Calculated properties

Crystal	Symmetry	Case	Method	Remark	Surface energy σ [J m-2]
Ca2AgIn	Fm-3m, #225	(110) slab, 5.3 Å thick	HSE06	doubtful: it includes the strain energy of another functional's geometry	0.59